crystal	symmetry	system	functional	remark	result
zircon-type hafnium silicate	-	Y_Hf–Y_Hf, charge 0, spin 1, about C2h symmetry, nucleus: O with 1 Si at 1.60 Å and 2 Hf at 2.13 to 2.29 Å, 2.67 Å from the atom with the most spin, mean of 4 alike	DD-PBE0 on HSE06 geometries	the sign means little, as η is near 1	nuclear quadrupole coupling constant of ¹⁷O 2.58 MHz
c-indium oxide	-	Ga_In–Oᵢ, charge +1, spin 1/2, on the In site with 6 O at a mean 2.19 Å, about C1 symmetry, nucleus: O with 1 O at 1.32 Å, 1 Ga at 2.01 Å and 1 In at 2.43 Å, part of the defect and with the most spin	r²SCAN on HSE06 geometries	-	nuclear quadrupole coupling constant of ¹⁷O 13.8 MHz; atomic spin population (Voronoi partitioning) 0.521 electrons
ordered Hf₀.₅Zr₀.₅O₂	Pc, no. 7	W_Hf–V_O, polar orthorhombic phase, Hf and Zr in alternate (001) planes, charge 0, spin 1, on the O site with 2 Hf and 2 Zr at a mean 2.19 Å, about C1 symmetry, nucleus: O with 1 W at 2.07 Å, 1 Hf at 2.12 Å and 1 Zr at 2.12 Å, 2.07 Å from the atom with the most spin	r²SCAN on HSE06 geometries	-	nuclear quadrupole coupling constant of ¹⁷O 2.45 MHz; atomic spin population (Voronoi partitioning) 0.074 electrons
wurtzite zinc oxide	-	Mo_Zn, charge +2, spin 1, about C3v symmetry, nucleus: O with 3 Zn at 1.97 Å and 1 Mo at 2.19 Å, 2.19 Å from the atom with the most spin	r²SCAN on HSE06 geometries	-	nuclear quadrupole coupling constant of ¹⁷O 0.43 MHz; atomic spin population (Voronoi partitioning) 0.037 electrons
monoclinic hafnium oxide	-	Nb_Hf–Fᵢ, charge -1, spin 1/2, about C1 symmetry, nucleus: O with 1 Nb at 2.04 Å, 2 Hf at 2.09 to 2.15 Å and 1 F at 2.26 Å, 2.04 Å from the atom with the most spin	r²SCAN on HSE06 geometries	-	nuclear quadrupole coupling constant of ¹⁷O 3.32 MHz; atomic spin population (Voronoi partitioning) 0.023 electrons
sapphire (alumina)	-	Ga_Al–Zr_Al, charge 0, spin 1/2, about C1 symmetry, nucleus: O with 3 Al at 1.82 to 1.94 Å and 1 Zr at 2.09 Å, 2.09 Å from the atom with the most spin	r²SCAN on HSE06 geometries	this charge is never the stable one	nuclear quadrupole coupling constant of ¹⁷O -2.68 MHz; atomic spin population (Voronoi partitioning) 0.062 electrons
anatase TiO2	I41/amd	Co on Ti's site, charge +2, spin 3/2, about C1 symmetry, nucleus: O with 1 Co at 1.85 Å and 2 Ti at 1.97 Å, 1.85 Å from the atom with the most spin	r²SCAN on HSE06 geometries	a lower, rearranged state exists	nuclear quadrupole coupling constant of ¹⁷O -5.82 MHz; atomic spin population (Voronoi partitioning) 0.066 electrons
monoclinic zirconia	P2₁/c, no. 14	Sn_Zr, charge -1, spin 1/2, about C1 symmetry, nucleus: O with 2 Zr at 2.03 to 2.12 Å and 1 Sn at 2.10 Å, 2.1 Å from the atom with the most spin	r²SCAN on HSE06 geometries	this charge is never the stable one	nuclear quadrupole coupling constant of ¹⁷O -2.79 MHz; atomic spin population (Voronoi partitioning) 0.062 electrons